| compound | space group | case | functional | remark | result | observed |
|---|---|---|---|---|---|---|
| CuPt | P-6m2 | on the lattice of NiPt | DFT-r2SCAN | doubtful | D(E) averaged from about 0.2 eV below to about 0.2 eV above EF 0.378 states/eV per atom | - |
| HfW2CN2 | P3m1 | - | DFT-r2SCAN | - | cell volume per atom 11 Å3/atom | - |
| Al6NP3Sb2 | P3m1 | - | DFT-r2SCAN | - | a 3.912 angstrom; c-axis lattice parameter 19.40 angstrom; density ρ 3.309 g/cm^3; average nearest-neighbor distance ⟨dNN⟩ 2.320 angstrom | - |
| ScPbSbBr2 | P-6m2 | - | GW (G0W0@PBE) | - | calculated minimum direct energy gap 1.393 eV | - |
| CuCrO3 | Cc | - | PBE+U | - | a 9.983 angstrom; b lattice parameter 5.255 angstrom; c-axis lattice parameter 9.624 angstrom; conventional unit-cell parameter β 120.9 degrees | - |
| Ni3Fe | Fm-3m | - | DFT-PBE | - | average band velocity magnitude at EF 2.473 10⁵ m/s; max. atomic spin moment ms 2.879 μB; relative energy vs. the Pm-3m polymorph 114.8 meV per atom | Fe0.25Ni0.75 (Pm-3m): ordered moment 3.1 μB (single crystal, for Fe, 300 K, atomically ordered, neutron scattering) |
| ScAl3O6 | Cm | +1.2% biaxial strain in the (100) plane | DFT-PBEsol | - | calculated minimum direct energy gap 4.360 eV | - |
| CuGaI4 | P2/m | at 1.5 GPa | r2SCAN+D3(BJ) | - | largest Cu–ligand distance in the first coordination shell 2.792 angstrom; volume strain εV -5.757 % | - |
| S (sulfur) | P3_221 | ε_biax = +1.5% in the (0001) plane | PBEsol+D3 | doubtful | hole effective mass (harmonic mean over directions) 1.469 mₑ | - |
| FeI3 (iron(III) iodide) | P6_3/mcm | - | rev-vdW-DF2 | - | density ρ 5.797 g/cm^3; average nearest-neighbor distance ⟨dNN⟩ 2.614 angstrom; a 6.807 angstrom; c-axis lattice parameter 6.232 angstrom; I-site bond length averaged over the 2 nearest neighbours 2.614 angstrom | - |
| TaNiSi | F-43m | - | DFT (LDA) | - | D(E) averaged from about 0.2 eV below to about 0.2 eV above EF 0.714 states/eV per atom; average band velocity magnitude at EF 3.894 10⁵ m/s | - |
| Pb2ZrSnO6 | Cm | - | DFT-HSE06 | - | calculated VBM–CBM gap 3.5 eV | - |
| VNiP | Pnma | - | DFT-PBE | - | cell volume per atom 12 Å3/atom | - |
| Na3GdBr6 | R3 | +1.5% uniaxial strain along [0001] | HSEsol | - | net magnetization 0.7 μ_B/atom | - |
| BiFe2SbO6 | Cm | ε_biax = +2% in the (100) plane | PW91 | - | net magnetization 1.0 μ_B/atom | - |
| Na3BS3 (sodium orthothioborate) | C2/c | - | DFT-PBEsol | without LO-TO splitting | highest Γ-point phonon frequency 797 1/cm | - |
| tetragonal strontium carbide | - | under uniaxial strain of +1.5% in the [110] direction | PET-OMAD-S (machine-learned potential) | - | lowest optical phonon frequency at Γ (imaginary shown as negative) 162.6 1/cm | - |
| NaPO3 | R-3c | - | DFT-PBEsol | - | formation enthalpy -1.7 eV/atom | NaPO3 (phase not stated): formation enthalpy -1207 kJ/mol (298.15 K) |
| Pb3SiGe4 | P-43m | constrained to the Sn3SiGe4 lattice | r2SCAN+SOC | - | D(E) averaged from about 0.2 eV below to about 0.2 eV above EF 0.066 states/eV per atom | - |
| NbWS4 | P-6m2 | biaxially strained by +4.5% in the (0001) plane, cell otherwise fixed | PBE+D3(BJ) | - | D(E) averaged from about 0.2 eV below to about 0.2 eV above EF 0.484 states/eV per atom; strain energy Es 58.58 meV per atom; ⟨σ∥⟩ (tension positive) 10.38 GPa | - |
| ordered Ta0.5Nb0.5O2 | P-42_1m | - | MS2 | - | D(E) averaged from about 0.4 eV below to about 0.4 eV above EF 0.414 states/eV per atom | - |
| ZnSnO3 (zinc metastannate) | R32 | constrained to the CdSnO3 lattice | DFT-PBE | doubtful | hole effective mass (harmonic mean over directions) 2.611 mₑ | - |
| defect chalcopyrite mercury gallium telluride | - | - | AM05 | doubtful: it includes the strain energy of another functional's geometry | formation enthalpy -0.3 eV/atom | - |
| Sr2HfZrO6 | Amm2 | - | DFT-PBE | doubtful | hole effective mass (harmonic mean over directions) 1.377 mₑ | - |
| ordered In0.5Ga0.5Te | I222 | - | DFT-r2SCAN | without LO-TO splitting | highest Γ-point phonon frequency 207 1/cm | - |
| GaPb | R-3m | - | optB86b-vdW | - | D(E) averaged from about 0.2 eV below to about 0.2 eV above EF 0.451 states/eV per atom; average band velocity magnitude at EF 11.96 10⁵ m/s | - |
| ScTaO4 | P21 | - | MACE-MPA-0 (machine-learned potential) | - | VRH shear modulus G 93.42 GPa; Hill-averaged Young's modulus 243.1 GPa; νH 0.301; longitudinal sound velocity vl (polycrystalline) 6.765 km s⁻¹; polycrystalline shear wave velocity 3.611 km s⁻¹; θD from the mean sound velocity 536.8 K | - |
| Ga8Te4Se3S | P3m1 | - | PBE+D3(BJ) | - | formation enthalpy -0.4 eV/atom | - |
| OsTcO6 | P4/mmm | +1.5% uniaxial strain along [001] | PET-OMAD-S (machine-learned potential) | - | strain energy Es 4.840 meV per atom; uniaxial stress (+ tensile, − compressive) 7.857 GPa | - |
| In3V3N8 | P-6 | ε_biax = -2.4% in the (0001) plane | DFT-PBE | - | strain energy Es 10.21 meV per atom; ⟨σ∥⟩ (tension positive) -4.256 GPa | - |
| ScGaAl2N4 | P3m1 | ε_biax = +0.75% in the (0001) plane | PET-MAD-S 1.6 (machine-learned potential) | - | cell volume per atom 12 Å3/atom | - |
| Li2ZnTiH8 | P-1 | pressure: 5 GPa | DFT-PBEsol | doubtful: the gap is so narrow that the bands may be inverted | hole effective mass (harmonic mean over directions) 0.865 mₑ | - |